DFT results

4H-silicon carbide (P63mc, #186), defect pair of a substitutional sulfur impurity at the carbon site and a substitutional gallium impurity at the silicon site, 4H polytype, charge 0, spin 1/2, on the hexagonal site of C and the hexagonal site of Si, about C1 symmetry, nucleus: C with 4 Si at 1.84 to 1.89 Å, 1.84 Å from the atom with the most spin
functional: PBEsol on HSE06 geometries
remark: may not be the lowest state of this charge; the cell is far too small for this state; sensitive to the k-mesh
atomic spin population (Voronoi partitioning): 0.016 electrons

monoclinic hafnium dioxide, defect pair of a substitutional tungsten impurity at the hafnium site and a substitutional aluminum impurity at the hafnium site, charge -2, spin 3/2, about C1 symmetry, nucleus: Hf with 7 O at 2.03 to 2.27 Å, 3.12 Å from the atom with the most spin
functional: DD-PBE0 on HSE06 geometries
atomic spin population (Voronoi partitioning): 0.009 electrons

HZO (Pc, #7), substitutional sulfur impurity at the oxygen site, polar orthorhombic phase, Hf and Zr in alternate (001) planes, charge -1, spin 1/2, on the O site with 1 Hf and 2 Zr at a mean 2.11 Å, about C1 symmetry, nucleus: Zr with 6 O at 2.10 to 2.38 Å and 1 S at 2.37 Å, with the most spin
functional: r2SCAN on HSE06 geometries
atomic spin population (Voronoi partitioning): 0.351 electrons

m-zirconium oxide, substitutional rhodium impurity at the zirconium site, charge -2, spin 1/2, about C1 symmetry, nucleus: Rh with 5 O at 2.02 to 2.19 Å, part of the defect and with the most spin
functional: hybrid DFT (HSE06)
remark: this charge is never the stable one
atomic spin population (Voronoi partitioning): 0.818 electrons
atomic s spin population ρs (PAW sphere): 0.004 electrons
local p-channel spin population (PAW-sphere projection): 0.003 electrons
d contribution to the site's PAW-sphere spin magnetisation: 0.786 electrons

rutile stannic oxide (P42/mnm, #136), substitutional tungsten impurity at the tin site, charge +1, spin 1/2, about D2h symmetry, nucleus: Sn with 6 O at 2.05 to 2.10 Å, 3.22 Å from the atom with the most spin, mean of 2 alike
functional: DD-PBE0 on HSE06 geometries
remark: sensitive to the k-mesh
atomic spin population (Voronoi partitioning): 0.023 electrons